Calculated properties

r2SCAN+SOC gives a Mg<sub>3</sub>PtPd(001) slab (Cmcm, orthorhombic) (9.1 Å slab) a work function Φ of 4.16 eV.

HSE03 predicts that a (10-10)-oriented slab of MgIn<sub>2</sub>As<sub>2</sub> (about 10 Å thick, orientation given in the ordered crystal's axes, with thallium in place of the outermost indium) has a work function Φ of 4.55 eV.

DFT (r2SCAN) gives the (101) surface of V6Ga2C (I4/mmm) (4.4 Å film) a work function Φ of 4.20 eV.

vdW-DF-cx gives a Co<sub>2</sub>ZnSi(110) slab (Fm-3m, cubic) (3.9 Å slab) a work function Φ of 4.68 eV.

DFT-PBEsol predicts that a Cr<sub>4</sub>Ni(010) slab (Fmmm, orthorhombic) (3.9 Å slab) has a work function Φ of 4.84 eV.

DFT (r2SCAN) gives a MgLa<sub>2</sub>Y(100) slab (C2/m, monoclinic) (5.2 Å slab) a work function Φ of 2.96 eV.

DFT (r2SCAN) predicts that a Co<sub>5</sub>Pt<sub>4</sub>(100) slab (I4/mmm, tetragonal) (7.8 Å slab) has a work function Φ of 4.61 eV.

DFT-PBEsol predicts that a CrCo<sub>5</sub>Ga<sub>4</sub>(110) slab (P4/mmm, tetragonal) (4.0 Å slab) has a work function Φ of 4.73 eV.

DFT-PBEsol gives a (001)-oriented slab of Ir<sub>2</sub>Ni (approx. thickness: 12 Å, orientation: {110} (parent cubic basis), substitution: Pd for outermost Ir) a work function Φ of 4.34 eV.

DFT (r2SCAN) predicts that a Sc<sub>3</sub>Ta<sub>2</sub>NbC<sub>6</sub>(010) slab (C2/m, monoclinic) (9.5 Å slab) has a work function Φ of 3.52 eV.

hybrid DFT (HSE06) gives a (110)-oriented slab of MgAuSb (about 11 Å thick, orientation given in the ordered crystal's axes, with cadmium in place of the outermost magnesium) (remark: doubtful) a work function Φ of 4.45 eV.

DFT (LDA) gives a CaMg<sub>4</sub>Ag<sub>2</sub>(001) slab (P4<sub>2</sub>/mnm, tetragonal) (6.8 Å slab) a work function Φ of 3.21 eV.

DFT-PBEsol gives a (100)-oriented slab of PdAu (t<sub>film</sub> ≈ 9 Å, surface ∥ parent {0001}_hex) a work function Φ of 5.41 eV.

hybrid DFT (HSE06) predicts that the (10-10) surface of Ta4Nb5 (P-3m1) (16.1 Å film) has a work function Φ of 3.80 eV.

DFT-PBEsol gives the (10-10) surface of PtNi3 (R-3m) (6.8 Å film) a work function Φ of 5.15 eV.

DFT-PBEsol gives a (101) film of VCr4Al (about 8 Å thick) a work function Φ of 4.07 eV.

optPBE-vdW gives a Co<sub>5</sub>Ag<sub>3</sub>(100) slab (Imm2, orthorhombic) (6.6 Å slab) a work function Φ of 4.56 eV.

hybrid DFT (HSE06) gives a (100) film of Hf4TiC5 (about 7 Å thick ({310} on the underlying cubic axes), with Ge for the outermost C) a work function Φ of 3.69 eV.

BEEF-vdW gives an atomically thin sheet of ZrSnTeS<sub>3</sub> (remark: doubtful) a work function Φ of 5.84 eV.

HISS predicts that a La<sub>2</sub>H<sub>5</sub>(110) slab (I4<sub>1</sub>/amd, tetragonal) (9.7 Å slab) has a work function Φ of 1.72 eV.

HISS predicts that an In<sub>5</sub>N<sub>2</sub>P<sub>2</sub>Sb(100) slab (I-4m2, tetragonal) (5.9 Å slab) (remark: doubtful) has a work function Φ of 4.23 eV.

DFT-PBEsol gives the (100) surface of YbMgGe (Pnma) (7.2 Å film) a work function Φ of 2.37 eV.

DFT (LDA) gives a (110) film of CoGaGe (about 10 Å thick (on the ordered crystal's own axes), with Ni for the outermost Co) a work function Φ of 4.92 eV.

rVV10 gives the (100) surface of YbGa2Al2 (I4/mmm) (4.1 Å film) a work function Φ of 4.23 eV.

DFT-PBEsol predicts that the (010) surface of Ti3Ru (Immm) (13.3 Å film) has a work function Φ of 4.51 eV.

rev-vdW-DF2 predicts that a HfPt<sub>3</sub>Pd<sub>4</sub>(010) slab (Immm, orthorhombic) (6.0 Å slab) has a work function Φ of 5.15 eV.

DFT (LDA) gives a Ni<sub>3</sub>ZnAl<sub>2</sub>(110) slab (P4/mmm, tetragonal) (8.1 Å slab) a work function Φ of 4.90 eV.

r2SCAN+SOC gives a Hf<sub>2</sub>IrPd(010) slab (Cmcm, orthorhombic) (9.6 Å slab) a work function Φ of 3.78 eV.

rVV10 predicts that a sheet of TeAsCl (P63mc) (5 layers) (remark: doubtful) has a work function Φ of 7.31 eV.

DFT (LDA) gives a NpPd<sub>2</sub>Ge<sub>2</sub>(100) slab (I4/mmm, tetragonal) (4.1 Å slab) a work function Φ of 4.52 eV.

DFT (LDA) gives the (110) surface of Ge2SbTe4 (C2/m) (11.6 Å film) a work function Φ of 4.56 eV.

HISS predicts that a RhNiP(100) slab (P4/nmm, tetragonal) (6.9 Å slab) has a work function Φ of 4.94 eV.